Simulation summary

Crystal	Symmetry	Case	Functional	Remark	Result
hydroxylated monoclinic HfO2(001), with 7.6 bridging OH per nm²	-	reaction O-H* + InMe3 → O-InMe2* + CH4 (first ligand exchange), in-plane supercell area of 1.06 nm²	HSE06-D3(BJ)//r2SCAN+rVV10	r2SCAN+rVV10 missed its lab check on barriers	activation barrier (from the adsorbed state) 0.59 eV; transition-state energy (relative to the separated reactants) -0.69 eV; reverse barrier (from the adsorbed products) 1.73 eV; overall barrier (largest rise from any state to a later one, desorption included) 0.59 eV
a free-standing (111) film of 5 cation layers cut from monoclinic (P21/c) ZrO2	-	with 3 HCl taken up on each face per 49 Å² cell	r2SCAN+rVV10	not checked against measurements	surface stress along the cell's 7.33 Å edge (positive if tensile) 0.07 N/m; surface stress perpendicular to the cell's 7.33 Å edge (positive if tensile) 1.12 N/m; magnitude of the shear surface stress along the cell's 7.33 Å edge 0.76 N/m
the gas-phase dissociative ionization e⁻ + SiCl(OMe)2 → Si(OMe)2 + Cl⁺ + 2 e⁻	-	-	r2SCAN-D4//ωB97X-D3(BJ)	not checked against measurements	thermochemical threshold energy at 0 K 16.07 eV
second transition state in the aqueous cleavage of the Ti-N bond of Ti(OH)3-NH2 (a cluster model of the oxidised surface of a nitride of Ti) by HF	-	3 further explicit waters, etchant at 1 mol/L, a path on which the metal first binds the new group; at this point: Ti-N breaks	ωB97M-V/SMD//B3LYP-D4	-	Ti-N Wiberg bond order (bond to the leaving group) 0.06; intrinsic atomic orbital charge on the central Ti 1.55 e; intrinsic atomic orbital charge on the leaving N -0.86 e
Al,Ta-codoped polar orthorhombic HfO$_2$ (Pca2₁) with 12.5% Al and 12.5% Ta on the cation sites	-	zero external stress, single Hf$_{24}$Al$_4$Ta$_4$O$_{64}$ SQS cell, concerted ferroelectric switching by O migration across the cation layers via Pbcm	PBEsol	the same calculation in r2SCAN+rVV10 missed its lab check; real films switch at far lower fields	intrinsic coercive field from the path's steepest slope (forward) 15.8 MV/cm; intrinsic coercive field from the path's steepest slope (backward) 16.4 MV/cm
O vacancy with added N near the amorphous Al$_2$O$_3$/amorphous InGaZnO$_4$ interface	-	depth in a-InGaZnO$_4$ = 2.4 Å, relative to interface 1	TASK	one site in one model; a metastable level in HSE06; the glass itself may hold the carrier; includes a wider rearrangement of the stack; the same calculation in HSE06 missed its lab check	transition level above valence band of amorphous InGaZnO4 (+1/0) 0.64 eV
wurtzite GaN	P63mc	interstitial Pd	r2SCAN with HSE06 band edges	a lower state may be missing; such peaks were too low in GaN	emission peak if radiative (electron capture at charge +1) 1.31 eV
gas-phase dissociation B(CF3)2⁺ (rearranged) → B(CF3)⁺ + CF3	-	-	ωB97M-V//ωB97X-D3(BJ)	not checked against measurements	dissociation energy at 0 K 7.91 eV